- Bi2MgSe4 (Fd-3m, #227): r2SCAN+rVV10 effective mass of electrons 0.26 m_0
- Ba3Cu2Zn2P4 (P-3m1): r²SCAN barium 5p occupation number per atom 6.0, mean energy of the filled barium 5p states measured from the Fermi level -13.86 eV, copper 3d occupation number per atom 9.8, mean energy of the filled copper 3d states measured from the Fermi level -3.17 eV, zinc 3d occupation number per atom 10, mean energy of the filled zinc 3d states measured from the Fermi level -7.66 eV
- LaMgCuGe2 (I-4m2, #119): r²SCAN magnitude of the Mg quadrupole coupling constant 3.56 MHz, highest Mg NQR frequency 1.07 MHz, Vzz(Cu) -0.67 ×10²¹ V/m², Cu quadrupolar asymmetry parameter ηQ 0.00, magnitude of the Cu quadrupole coupling constant 3.58 MHz, highest Cu NQR frequency 1.79 MHz
- VFe4Ge (C2/m, #12): r²SCAN total magnetic moment per atom 1.37 μ_B/atom
- LiPaSnSe4 (Imma): r2SCAN+rVV10 mean Li Bader volume 4.4 Å3, mean Pa Bader volume 20.3 Å3, mean Sn Bader volume 22.8 Å3, mean Se Bader volume 38.4 Å3
- La2NiIr3Si4 (P-4m2): r²SCAN lanthanum 5d occupation number per atom 2.3, mean energy of the filled lanthanum 5d states measured from the Fermi level -2.99 eV, lanthanum 4f occupation number per atom 0.2, mean energy of the filled lanthanum 4f states measured from the Fermi level -2.12 eV, nickel 3d occupation number per atom 8.8, mean energy of the filled nickel 3d states measured from the Fermi level -2.29 eV
- NiRuZnSn (F-43m, #216): r²SCAN calculated band-gap energy (incl. SOC) 0.00 eV
- FePO4 (P2_1/c, #14): HSE06 calculated bandgap energy 4.42 eV